Calculated properties

Q: What does r2SCAN+rVV10 give for polar orthorhombic (Pca21) HfO2 with Ba on 3.12% of the cation sites and compensating vacancies on 1.56% of the O sites ((111) film at 0% biaxial strain, one quasi-random Hf31BaO63 cell)?
A: The CN_eff(Ba) is 6.9, the mean bond length at Ba sites is 2.589 Å, the CN_eff(Hf) is 6.7, the mean bond length at Hf sites is 2.128 Å, the CN_eff(O) is 3.3 and the mean bond length at O sites is 2.128 Å.

Task: estimate the r2SCAN+rVV10 result for barium-doped ZrO$_{2}$, monoclinic P21/c polymorph, 3.12% cation-site substitution, 1.56% of O sites vacant as compensation (film constrained in plane to the (001) net of the polar phase, biaxially strained by -2%, own lowest-energy orientation, alloy modeled by one Zr$_{31}$BaO$_{63}$ SQS).
Answer: CN_eff(Ba) 5.9, mean bond length at Ba sites 2.547 Å, CN_eff(Zr) 6.5, mean bond length at Zr sites 2.122 Å, CN_eff(O) 3.3 and mean bond length at O sites 2.122 Å